First-principles data

## ZnGaON (P1, triclinic)
r²SCAN results
O 2p PDOS per atom integrated over occupied states: 5.2
occupied O 2p band center relative to the Fermi level: -5.46 eV
N 2p PDOS per atom integrated over occupied states: 4.5
occupied N 2p band center relative to the Fermi level: -3.85 eV

## AgNi₂GaF₈ (Cmmm, orthorhombic)
r²SCAN+U results
Ag 4d PDOS per atom integrated over occupied states: 9.9
centroid of the occupied Ag 4d PDOS (E_VBM = 0): -1.16 eV
Ni 3d PDOS per atom integrated over occupied states: 8.1
centroid of the occupied Ni 3d PDOS (E_VBM = 0): -4.35 eV
Ga 4s PDOS per atom integrated over occupied states: 0.4
centroid of the occupied Ga 4s PDOS (E_VBM = 0): -9.15 eV

## Cs4NdAc3S8 (R-3m)
r²SCAN+rVV10 results
S 3p PDOS per atom integrated over occupied states: 4.9
centroid of the occupied S 3p PDOS (E_VBM = 0): -0.85 eV

## La2PdSn4 (Amm2)
r²SCAN results
La 5d PDOS per atom integrated over occupied states: 2.1
occupied La 5d band center relative to the Fermi level: -2.03 eV
La 4f PDOS per atom integrated over occupied states: 0.1
occupied La 4f band center relative to the Fermi level: -1.34 eV
Pd 4d PDOS per atom integrated over occupied states: 9.3
occupied Pd 4d band center relative to the Fermi level: -3.51 eV